Calculated properties

We ran r2SCAN on MgHg2ZnO4 (Pmmm) (at 4 GPa) and found that its lattice parameter along the a axis is 3.270 Å, its lattice parameter b is 4.583 Å, its unit-cell edge length c is 6.524 Å, its ρ_calc is 9.423 g/cc, its mean nearest-neighbor separation is 2.291 Å and its shortest center-to-vertex distance in the Mg coordination polyhedron is 2.291 Å.